First-principles data

With DFT-PBE, we obtain for a Sr-on-Na substitution (SrNa) in antifluorite disodium selenide [Fm-3m, cubic] (1 out of 32) a lattice constant a of 6.903 Å, a mean distance from the doped site to its 4 nearest neighbours of 2.994 Å and a change in volume per atom of 2.642 %.